First-principles data

formula; symmetry; case; functional; remark; result
H interstitial in amorphous In-Ga-Zn-O (In:Ga:Zn = 1:1:2); -; realization no. 5 of the 162-atom cell; DD-PBE0 + transition-state theory with r2SCAN prefactors; "a learned potential made the glass; the activation energy is too high, to judge by measurements"; "activation energy for defect diffusion (charge +1, 100–400 °C) 1.29 eV; log10 D0 (cm²/s), q = +1, 100–400 °C -1.4"
amorphous SiO2 surface bearing 4.1 OH groups per nm²; -; reaction O-H* + PH2(tBu) → O-PH(tBu)* + H2 (PH2(tBu) = (tert-butyl)phosphine), lateral cell area: 1.45 nm²; ωB97M-V//r2SCAN+rVV10; "not checked against measurements; one patch of a glass that a learned potential made; the slab has a lower form"; "reaction energy from the separated reactants to the adsorbed products -0.45 eV; ΔEr for non-interacting reactants going to non-interacting products -0.38 eV; desorption energy of the gaseous by-product 0.07 eV"
reaction cyclo[CH2CH2CH2CH2CH2]* → cyclo[CH2CH2CH2CH2CH]* + H* on Si-terminated hexagonal MoSi2(10-11); -; -; harmonic transition-state theory on r2SCAN+rVV10//rev-vdW-DF2; "the same calculation in rev-vdW-DF2 missed its lab check on barriers; the barrier may be too low, as DFT didn't follow the whole path"; "log10 of the forward rate constant in s⁻¹ at 200 °C -1.8; log10 of the forward rate constant in s⁻¹ at 300 °C 0.5; log10 of the forward rate constant in s⁻¹ at 400 °C 2.2; 300 °C reverse rate constant per site at unit coverages, log10(k/s⁻¹) -3.6; log10 of the reaction probability per gas-surface collision at 300 °C -11.8"
W (110), bare; -; "reaction HfCp(NMe2)3 → C11H22HfN3* + H* (by C-H scission; HfCp(NMe2)3 = (cyclopentadienyl)tris(dimethylamido)hafnium) at a full inhibitor layer of benzotriazole (bound by benzotriazole → C6H5N3*; 2.0 per nm²), lateral cell area: 1.48 nm²"; optB88-vdW//r2SCAN+rVV10; "not checked against measurements; an unconfirmed saddle"; "energy of the transition state with respect to the separated reactants -0.12 eV; reaction barrier from the adsorbed state 1.22 eV; change in transition-state energy on inhibition, inhibited minus uninhibited, most favourable site on each surface 2.40 eV"
an extra Co atom in amorphous Si2N2O; -; mean over cells' lowest sites; DFT-r2SCAN; "not checked against measurements; a learned potential made the glass; the guest binds to a flaw of the glass in some cells"; "(2+/+) thermodynamic transition level above the valence band edge 0.48 eV; (+/0) thermodynamic transition level above the valence band edge 1.49 eV; (0/-) thermodynamic transition level above the valence band edge 2.57 eV"
antiferrodistortive SrTiO3; -; Al atom occupying a Ti lattice site, charge +1, spin 1, about C1 symmetry, nucleus: Sr with 12 O at 2.66 to 2.86 Å, 2.84 Å from the atom with the most spin; DFT-HSE06; "some of the distortion may be the host's own; the isotropic part lacks core polarization"; "⁸⁷Sr Fermi contact constant a 3.13 MHz; ⁸⁷Sr anisotropic hyperfine coupling b (A∥ = a + 2b) -0.16 MHz"
single gas-phase pair of neutral Xe and Ta atoms; -; lowest electronic state obtained, classical binary collision, repulsive part of the potential only, energy in the centre-of-mass frame; scalar-relativistic r2SCAN; not checked against measurements; "diffusion cross section at 100 eV 6.01 Å²; diffusion cross section at 300 eV 3.79 Å²; diffusion cross section at 1000 eV 2.13 Å²; diffusion cross section at 3000 eV 1.20 Å²"
Mo (110), bare; -; "reaction [C5H7O2]* + MoCp2H2 → H* + [C5H7O2]MoH(C5H5)2* (MoCp2H2 = bis(cyclopentadienyl)dihydridomolybdenum) at a full inhibitor layer of acetylacetone (enol) (bound by Hacac → C5H7O2* + ½ H2; 3.3 per nm²), 1.54 nm² slab cell, gas phase at 10 Pa"; transition-state theory on r2SCAN+rVV10; "not checked against measurements; from a constrained structure, not a true saddle; its electronic state is in doubt; the final products' energy is unknown; with estimated vibrations"; "log10 of the site-normalised net rate (s⁻¹) at 150 °C, parallel reactions not considered -70.3; log10 of the site-normalised net rate (s⁻¹) at 250 °C, parallel reactions not considered -57.1; log10 of the site-normalised net rate (s⁻¹) at 350 °C, parallel reactions not considered -48.1"
the gas-phase ion-pair formation e⁻ + WF6(SMe2) → WF5(SMe2)⁺ + F⁻ + e⁻; -; -; PBE0-D3(BJ)//ωB97X-D3(BJ); not checked against measurements; thermodynamic threshold (T = 0 K) 8.44 eV
Ru(CO)4* on O-precovered Ru(0001), 7.9 O nm⁻²; -; simulation cell of 1.02 nm² in the surface plane; optB88-vdW//rev-vdW-DF2; the same calculation in rev-vdW-DF2 missed its lab check on clean surfaces; surface binding energy of the adsorbate, Eb (negative if bound) -2.63 eV
beta-Si3N4; P63/m; Ti atom occupying a Si lattice site next to a Mg atom occupying a Si lattice site, charge -2, C1 symmetry, local vibrational mode: the 3rd highest of 4, mostly of atoms other than the defect's Mg; DFT-r2SCAN; may lie within the host's longitudinal optical band; "KE(N)/KE(mode) for N at 1.95 Å from defect Mg (higher ratio of 2 such atoms) 0.29; KE(N)/KE(mode) for N at 1.95 Å from defect Mg (lower ratio of 2 such atoms) 0.27; fractional contribution to the mode kinetic energy from a Si atom in the neighbourhood of the defect 0.05"
rutile-phase TiO2 containing 2 Al in place of Ti and 1 vacant O site per 8 formula units; -; lowest arrangement found, (101) film strained 50% of the way to the lattice of IrO2, space group P1, the ideal rutile cell's axes, single domain at 0 K and fixed strain; DFT (LDA); "the same calculation in r2SCAN+rVV10 missed its lab check; undoped rutile TiO2 comes out much too soft"; "minimum principal static relative permittivity 27.9; principal static dielectric constant ε2 (ε1 ≤ ε2 ≤ ε3) 35.0; largest principal static dielectric constant 68.5"
Ti; P63/mmc; vacancy-mediated Co diffusion, replacing titanium, with a titanium-site vacancy as its partner; RPBE on r2SCAN geometries; not checked against measurements; vacancy–solute binding energy, positive for attraction 0.15 eV
the gas-phase protolysis MoH2Cp2 + CH3OH → MoH2(CH3O)Cp + CpH; -; -; PW6B95-D3(BJ)//ωB97X-D3(BJ); the same calculation in ωB97M-V missed its lab check on activation energies; ΔH‡(298 K) relative to separated reactants on the singlet surface 169.9 kJ mol⁻¹
the aqueous oxidation of the Si-H bond of Si(SiH3)(CH3)(OH)-H (a cluster model of silicon with carbon) by HO2⁻; -; 3 further explicit waters, etchant at 1 mol/L, multistep oxidation; DLPNO-CCSD(T)/CBS//B3LYP-D4 plus ωB97M-V/SMD solvation; this method missed its lab check; "largest free energy barrier at 25 °C measured from the reactants or any preceding minimum 53.8 kJ mol⁻¹; log10 of the pseudo-first-order Eyring rate constant per bond in s⁻¹ at 25 °C and 1 mol/L etchant 3.4"
InGaZnO4; P2/m; vacant O site next to a vacant Ga site, cation-ordered supercell, global-minimum configuration found per charge state; DD-r2SCAN; not checked against measurements; relaxation volume ΔV_rel of the 0 charge state 4.0 Å³
reaction Ti(N(CH3)2)2(NH3)* → Ti(N(CH3)2)(NH3)* + N(CH3)2* on N/Ti-terminated TiN(100); -; -; RPBE//rev-vdW-DF2; this method puts whole depositions too far uphill; reaction energy for separately adsorbed reactants and products 1.06 eV
an isolated pair of neutral Ru and Lu atoms; -; lowest electronic state found, positive if the Lu end is positive; scalar-relativistic r2SCAN; -; "dipole at 1.4 Å internuclear separation 1.90 D; dipole at 1.5 Å internuclear separation 1.41 D; dipole at 1.6 Å internuclear separation 1.04 D; dipole at 1.8 Å internuclear separation 0.94 D; dipole at 2 Å internuclear separation 1.04 D"
NiSi; Pnma; V_Si–S complex, S with 6 Ni and 2 Si neighbors; RPBE on rescaled r2SCAN geometries; not checked against measurements; "binding energy of interstitial sulfur to the vacancy excluding ZPE (positive for attraction) 3.67 eV; zero-point-corrected vacancy binding energy E_bind of interstitial S (ZPE from r2SCAN, positive when binding is favorable) 3.67 eV"
*HN(CH3)2 → *N(CH3)2 + *H on the Hf/N-terminated HfN(100) facet; -; -; rev-vdW-DF2; "this method missed its lab check; the program warned about an electronic state"; "activation energy (Ea) relative to the adsorbed reactant state 0.99 eV; transition-state energy relative to the gas-phase reactant -0.22 eV"
F2 adsorbed on the clean m-HfO2(-111) surface; -; coverage 0.76 per nm², reacted: split into 2 × F (on Hf), 1 F-F bond opened; RPBE-D3//r2SCAN+rVV10; not checked against measurements; adsorption energy with surface reaction, referenced to the gas-phase molecule (exothermic negative) -3.19 eV
gaseous V(vinyl)4; -; -; PBE0-D3(BJ); -; "μ 0.02 D; energy of the highest occupied molecular orbital -6.53 eV; theoretical HOMO-LUMO separation 3.80 eV; zero-point energy (ZPE) 430.4 kJ mol⁻¹; S⦵(298 K) 490 J/(mol K); harmonic vibrational frequency of the most intense IR band 570 cm-1"
SrTiO3 (perovskite, 4 f.u. cell, 1 La in place of Sr, 1 Al in place of Ti); -; lowest arrangement found, (110) film clamped to the lattice of SrRuO3, space group P1, pseudocubic axes a ≤ b, single domain at 0 K and fixed strain; DFT (LDA); "the same calculation in r2SCAN+rVV10 missed its lab check; functionals disagree on how polar it is; for one orientation of the dopants; the cell is polar, so this may be a frozen ferroelectric's response; omits the quantum motion that keeps real SrTiO3 non-polar"; "out-of-plane εr between E = −1 and +1 MV/cm 109; through-thickness polarization induced by a 1 MV/cm field (polarity with the weaker response) 7.74 μC/cm2; stored energy density at an out-of-plane field of 1 MV/cm in the stiffer direction 3.47 J/cm³"
reaction Ru(cyclo[C(CHCH3)CHCHCHCH])* → Ru* + cyclo[C(CHCH3)CHCHCHCH]* on Al-terminated RuAl(100) precovered with 7.4 Al per nm²; -; simulation cell of 1.07 nm² in the surface plane; harmonic transition-state theory on RPBE//rev-vdW-DF2; "an adsorbed state may be short-lived; a lower path, on which other bonds change too, may exist; only an estimate, as no saddle converged"; 300 °C reverse rate constant per site at unit coverages, log10(k/s⁻¹) 7.7
wz-AlN:Zn,Hf with 16.7% Zn and 16.7% Hf as percentages of all cation sites; -; (0001) film, +3% biaxial strain, one Al32Zn8Hf8N48 SQS, single-domain; r2SCAN+rVV10; not checked against measurements; "piezoelectric modulus e33 3.04 C/m2; piezoelectric modulus e31 -0.49 C/m2; piezoelectric modulus e15 -0.11 C/m2; e31,eff of a substrate-clamped thin film -2.30 C/m2"
bixbyite In2O3; -; Li atom occupying an In lattice site, -2 charge state, on the C2 indium site; DFT-r2SCAN; rough, as an atom is too loosely held to be harmonic; "on-site force constant of Li along the softest direction 1.5 eV/Å²; on-site force constant of Li along the intermediate principal axis 2.4 eV/Å²; Li self-force constant along the stiffest principal axis 2.7 eV/Å²"
polar orthorhombic (Pca21) HfO2 with Zr on 50% of the cation sites, with the dopants filling adjacent cation planes in turn, normal to the polar phase's c axis; -; stress-free, Hf16Zr16O64 cell; DFT-r2SCAN; -; "a-axis lattice parameter 5.267 Å; lattice parameter b 5.050 Å; c lattice parameter 5.079 Å"
normal In-O bond near the interface of a-Al2O3 on a-InGaZnO4; -; 2.0 Å into the amorphous InGaZnO4 from interface 1, total charge 0, reaction: among the atoms of In-O + HF, a step that breaks In-O, In-O, In-O, In-O, Zn-O, O-Al and O-H and forms In-O, In-O, In-F, In-O, O-Al, O-Al and O-H; HSE06 + transition-state theory with a kT/h prefactor; "one path at one site in one model; a more direct path may be much lower; may include a change elsewhere in the stack; not checked against measurements"; "log10 of the ZPE-corrected forward rate constant in s⁻¹ at 125 °C 3.4; log10 of the ZPE-corrected forward rate constant in s⁻¹ at 400 °C 7.5; log10(k_reverse [s⁻¹]) at 125 °C, incl. ZPE -4.1; log10(k_reverse [s⁻¹]) at 400 °C, incl. ZPE 3.1"
gaseous MgF; -; name: magnesium monofluoride; r2SCAN-D4//ωB97X-D3(BJ); not checked against measurements; "vertical IP 7.94 eV; adiabatic ionization energy 7.89 eV; EA (vertical) 1.18 eV; adiabatic electron affinity 1.22 eV; E(neutral) − E(anion) at the anion's equilibrium geometry 1.26 eV"
(010) 180° DW in polar Pca21-phase ZrO2; -; 0% a-axis and -1.5% b-axis strain transverse to the polar axis, tetragonal pattern maintained, polar layers half a cell out of registry; LDA on r2SCAN+rVV10 geometries; not checked against measurements; "domain wall energy per unit area 321 mJ/m²; wall-migration barrier for the entire wall advancing one step, each O staying in its own cation tetrahedron 43.3 mJ/m²"
the reaction Nb(CH3O)5(g) + 4 SiH3Cl(g) → NbSi2(s) + 2 SiCl2(g) + 5 CO(g) + 27/2 H2(g); -; -; rev-vdW-DF2; this method missed its lab check, putting depositions too far uphill; "reaction energy (electronic) 11.83 eV; Gibbs reaction energy at 200 °C, all gases at 1 bar each 0.38 eV; Gibbs reaction energy at 300 °C, all gases at 1 bar each -1.56 eV; Gibbs reaction energy at 400 °C, all gases at 1 bar each -3.51 eV"
diamond cubic Si; Fd-3m; interstitial Fe next to substitutional In, charge +1, spin 2, about Cs symmetry, nucleus: Si with 4 Si at 2.34 to 2.35 Å, 4.83 Å from the atom with the most spin; r2SCAN on HSE06 geometries; -; spin-up minus spin-down electron count in the atom's Voronoi cell 0.025 electrons